When Ga/1T-SnS2 monolayer with one upper-face S monovacancy (one Ga atom, no substrate) (adatom arriving from the upper side, at its relaxed position) is calculated with r²SCAN+rVV10, the atoms-in-molecules (AIM) charge on Ga is 0.52 e, the Hirshfeld moment on Ga is 0.00 Bohr magnetons, the total magnetic moment is 1 Bohr magnetons, the minimum Ga–S separation is 2.67 angstrom and the minimum Ga–Sn separation is 2.84 angstrom. We ran DFT (r2SCAN) on a complex of C incorporated on the As sublattice and H in an interstitial position (C_As–H_i) in CuAu-I ordered In0.5Ga0.5As (0 charge state, (001) monolayer superlattice of In and Ga planes approximating the largely random alloy) and found that its Bader partial charge q on one gallium atom lying 2.2 Å from the defect center is 0.84 e, its average Bader charge of 2 In atoms 2.4 Å from the defect center is 0.83 e, its Bader partial charge q on one gallium atom lying 2.9 Å from the defect center is 0.64 e, its average Bader charge of 2 As atoms 3.8 Å from the defect center is -0.70 e, its average Bader charge of 2 As atoms 3.9 Å from the defect center is -0.69 e and its average Bader charge of 2 As atoms 4.1 Å from the defect center is -0.70 e. When a surface Ga atom (bonded to 4 O, and to F of the adsorbate; 1.9 Å below the adsorbate-free surface's top heavy atom) beside reacted CF2 (split into CF (on Ga and O) and F (on Ga and Zn)) on clean surface of InGaZnO4 in the amorphous phase (adsorption density 0.86 nm⁻²) is calculated with r²SCAN on r²SCAN+rVV10 geometries (remark: one small patch, and a learned potential made the glass; other products may be lower), the Bader atomic charge q(Ga) in the electronic ground state is 1.93 e and the q_Bader(Ga) with the core hole (hole charge included) is 2.31 e. When a Ga atom (in C2H6Ga; bonded to 2 C, and to Cl of the surface) of reacted GaMe3 (split into C2H6ClGa (with Cl from the slab, with no bond to the surface) and CH3 (on Si)) on dimerized Si(100) (2×1) with a monolayer of Cl, one on each dimer atom (adsorption density 0.85 nm⁻²) is calculated with r²SCAN on r²SCAN+rVV10 geometries (remark: other products may be lower), the Bader atomic charge q(Ga) in the electronic ground state is 1.32 e, the q_Bader(Ga) with the core hole (hole charge included) is 1.59 e and the number of electrons gained by the adsorbate on core-hole formation from Bader analysis, which overestimates the charge transfer is 0.30.